the gas-phase dissociative ionization e⁻ + SiHFI → SiHF⁺ + I + 2 e⁻ was studied in CCSD(T)//ωB97X-D3(BJ) (remark: not checked against measurements), where its thermochemical threshold at 0 K equals 11.29 eV.
fragmentation of a free Rh(O2CH) molecule into Rh⁺ + O2CH⁻ by inelastic electron scattering was studied in B2GP-PLYP-D3(BJ)//ωB97X-D3(BJ) (remark: not checked against measurements; an atom's spin-orbit lowering may be too small), where its thermochemical threshold at 0 K equals 7.60 eV.
Within CCSD(T)//ωB97X-D3(BJ), the gas-phase dissociative electron attachment e⁻ + SnMe2(OH) → SnMe(OH) + CH3⁻ (remark: not checked against measurements) is found to have a thermochemical threshold at 0 K of 1.16 eV.
electron attachment to an isolated Cr(PF3)2 molecule with dissociation into neutral Cr(PF3) and the PF3⁻ anion was studied in B2GP-PLYP-D3(BJ)//ωB97X-D3(BJ) (remark: not checked against measurements; spin-contaminated), where its thermochemical threshold at 0 K equals 0.58 eV.
the gas-phase dissociative ionization e⁻ + GaMe(NMe2)2 → Ga(NMe2)2⁺ + CH3 + 2 e⁻ was studied in ωB97M-V//ωB97X-D3(BJ) (remark: not checked against measurements), where its thermochemical threshold at 0 K equals 9.51 eV.
Within r2SCAN-D4//ωB97X-D3(BJ), the gas-phase dissociative ionization e⁻ + IrClBr3 → IrBr3⁺ + Cl + 2 e⁻ (remark: not checked against measurements; a ground state's spin is unsure) is found to have a thermochemical threshold at 0 K of 11.27 eV.
the gas-phase dissociative ionization e⁻ + GeCl3(OtBu) → GeCl2(OtBu) + Cl⁺ + 2 e⁻ was studied in B2GP-PLYP-D3(BJ)//ωB97X-D3(BJ) (remark: not checked against measurements), where its thermochemical threshold at 0 K equals 16.73 eV.
Within PBE0-D3(BJ)//ωB97X-D3(BJ), the gas-phase dissociative ionization e⁻ + PhCF3 → Ph⁺ + CF3 + 2 e⁻ (parent molecule: trifluoromethylbenzene) is found to have a thermochemical threshold at 0 K of 12.78 eV.
Within B2GP-PLYP-D3(BJ)//ωB97X-D3(BJ), e + VO2Br → O + VOBr+ + 2e (dissociative ionization, gas phase) (remark: not checked against measurements) is found to have a thermochemical threshold at 0 K of 14.55 eV.
the gas-phase electron-impact dissociative ionization e + RuCl(CO) → RuCl⁺ + CO + 2e was studied in r2SCAN-D4//ωB97X-D3(BJ) (remark: not checked against measurements; a ground state's spin is unsure), where its thermochemical threshold at 0 K equals 10.33 eV.
the gas-phase dissociative ionization e⁻ + ZrEtCl2 → ZrCl2⁺ + C2H5 + 2 e⁻ was studied in B2GP-PLYP-D3(BJ)//ωB97X-D3(BJ) (remark: not checked against measurements), where its thermochemical threshold at 0 K equals 10.22 eV.
Within PBE0-D3(BJ)//ωB97X-D3(BJ), the gas-phase dissociative ionization e⁻ + ZnEtI → ZnEt + I⁺ + 2 e⁻ (remark: not checked against measurements) is found to have a thermochemical threshold at 0 K of 13.78 eV.
Within ωB97M-V//ωB97X-D3(BJ), the gas-phase dissociative electron attachment e⁻ + BMe3(PH3) → BMe2(PH3) + CH3⁻ (remark: not checked against measurements) is found to have a thermochemical threshold at 0 K of 3.55 eV.
the gas-phase dissociative electron attachment e⁻ + Mo(NtBu)2Br2 → Mo(NtBu)2Br⁻ + Br was studied in B2GP-PLYP-D3(BJ)//ωB97X-D3(BJ) (remark: not checked against measurements), where its thermochemical threshold at 0 K equals 2.36 eV.
Within B2GP-PLYP-D3(BJ)//ωB97X-D3(BJ), the gas-phase ion-pair formation e⁻ + GaMe2(OH2) → GaMe(OH2)⁺ + CH3⁻ + e⁻ (remark: not checked against measurements) is found to have a thermochemical threshold at 0 K of 8.42 eV.
the gas-phase dissociative electron attachment e⁻ + Hf(NEt2)4 → Hf(NEt2)3 + NEt2⁻ was studied in PBE0-D3(BJ)//ωB97X-D3(BJ) (remark: not checked against measurements), where its thermochemical threshold at 0 K equals 3.34 eV.
Within B2GP-PLYP-D3(BJ)//ωB97X-D3(BJ), the gas-phase DEA reaction WClBr2 + e⁻ → WBr2⁻ + Cl (remark: not checked against measurements; a ground state's spin is unsure) is found to have a thermochemical threshold at 0 K of 2.54 eV.
Within B2GP-PLYP-D3(BJ)//ωB97X-D3(BJ), the gas-phase dissociative ionization e⁻ + RuMe(CO) → Ru(CO)⁺ + CH3 + 2 e⁻ (remark: not checked against measurements) is found to have a thermochemical threshold at 0 K of 10.00 eV.
Within CCSD(T)//ωB97X-D3(BJ), the gas-phase dissociative electron attachment e⁻ + SiF3(NCO) → SiF3 + NCO⁻ (remark: not checked against measurements) is found to have a thermochemical threshold at 0 K of 1.95 eV.
Within ωB97M-V//ωB97X-D3(BJ), the gas-phase dissociative ionization e⁻ + SnH2Me → SnH2⁺ (as loosely held pieces) + CH3 + 2 e⁻ (remark: not checked against measurements) is found to have a thermochemical threshold at 0 K of 9.45 eV.
the dissociative attachment process e + SiH3Br → H⁻ + SiH2Br in the gas phase was studied in CCSD(T)//ωB97X-D3(BJ) (remark: not checked against measurements), where its thermochemical threshold at 0 K equals 3.15 eV.
Within B2GP-PLYP-D3(BJ)//ωB97X-D3(BJ), the gas-phase ion-pair formation e⁻ + Rh(PF3)2 → Rh(PF3)⁺ + PF3⁻ + e⁻ (remark: not checked against measurements) is found to have a thermochemical threshold at 0 K of 9.89 eV.
Within B2GP-PLYP-D3(BJ)//ωB97X-D3(BJ), the gas-phase ion-pair formation e⁻ + n-C3F7OCH3 → C2F5⁻ + CH3OCF2⁺ + e⁻ (parent molecule: heptafluoropropyl methyl ether) (remark: not checked against measurements) is found to have a thermochemical threshold at 0 K of 9.19 eV.
the gas-phase dissociative ionization e⁻ + PH2(OtBu) → PH2⁺ + OtBu + 2 e⁻ was studied in r2SCAN-D4//ωB97X-D3(BJ) (remark: not checked against measurements), where its thermochemical threshold at 0 K equals 13.22 eV.
Within B2GP-PLYP-D3(BJ)//ωB97X-D3(BJ), the gas-phase dissociative ionization e⁻ + SnH3(NMe2) → SnH2(NMe2)⁺ + H + 2 e⁻ (remark: not checked against measurements) is found to have a thermochemical threshold at 0 K of 9.45 eV.
the gas-phase EI fragmentation pathway MnH(CO)3 + e⁻ → Mn(CO)3 + H⁺ + 2e⁻ was studied in ωB97M-V//ωB97X-D3(BJ) (remark: not checked against measurements; a ground state's spin is unsure), where its thermochemical threshold at 0 K equals 16.04 eV.
e + RhCl2(NH2) → Cl + RhCl(NH2)+ + 2e (dissociative ionization, gas phase) was studied in PBE0-D3(BJ)//ωB97X-D3(BJ) (remark: not checked against measurements; a ground state's spin is unsure), where its thermochemical threshold at 0 K equals 11.47 eV.
the gas-phase ion-pair formation e⁻ + Si(nBu)F3 → SiF3⁻ + nBu⁺ (rearranged) + e⁻ was studied in PBE0-D3(BJ)//ωB97X-D3(BJ) (remark: not checked against measurements), where its thermochemical threshold at 0 K equals 8.80 eV.
Within B2GP-PLYP-D3(BJ)//ωB97X-D3(BJ), the gas-phase dissociative ionization e⁻ + GaMe2(SiMe3) → GaMe2⁺ + SiMe3 + 2 e⁻ (remark: not checked against measurements) is found to have a thermochemical threshold at 0 K of 8.82 eV.
the gas-phase dissociative ionization e⁻ + SiMe2(nBu) → SiMe(nBu)⁺ + CH3 + 2 e⁻ was studied in r2SCAN-D4//ωB97X-D3(BJ) (remark: not checked against measurements), where its thermochemical threshold at 0 K equals 9.58 eV.
the gas-phase EI fragmentation pathway WSCl + e⁻ → WS + Cl⁺ + 2e⁻ was studied in r2SCAN-D4//ωB97X-D3(BJ) (remark: not checked against measurements; a ground state's spin is unsure), where its thermochemical threshold at 0 K equals 18.20 eV.
Within PBE0-D3(BJ)//ωB97X-D3(BJ), the gas-phase dissociative ionization e⁻ + SiCpH → SiH + Cp⁺ + 2 e⁻ (remark: not checked against measurements) is found to have a thermochemical threshold at 0 K of 11.37 eV.